DFT results

formula; space group; system; method; remark; valence band maximum below the vacuum level [eV]; experiment
rhombohedral ScZnAlO4; R3m; (11-20) face, 6.5 Å thick; PBEsol; -; 5.39; -
beta-NaFeO2-type MgSiN2; -; (100) face, 8.0 Å thick; PW91; -; 4.82; -
MgZnO2; Pmmn; (100) surface, 7.6 Å film; revTPSS; -; 4.79; -
ilmenite-type ZnSnO3; -; (0001) face, 19.1 Å thick; PBE; -; 6.86; -
α-PbF2; -; (001) face, 15.3 Å thick; PBEsol; -; 6.28; -
rhombohedral ordered KCl0.5Br0.5; R-3m; (10-10) face, 5.1 Å thick; HSE06@PBE; -; 6.30; -
B3 AlAs; -; (110) face, 10.0 Å thick; HSEsol; -; 5.85; AlAs (F-43m): ionisation energy = 6 eV
orthorhombic ordered Ge0.5Sn0.5S0.5Te0.5; Amm2; 2D form, 2 ML; r2SCAN+rVV10; doubtful; 4.42; -
WSeTe; -; Se_{Te}^{×} in a sheet, 36-atom supercell; HSE06; doubtful; 5.23; -
trigonal ordered Mg0.5Cd0.5S; P3m1; (11-20) face, 10.2 Å thick; r2SCAN; -; 6.47; -
monoclinic ordered WS1.5Se0.5; Cm; 2D form, 1-layer slab; PBE; -; 5.47; -
orthorhombic HfSiO4; Cmmm; (010) face, 9.8 Å thick; HSE06@PBE; -; 8.09; -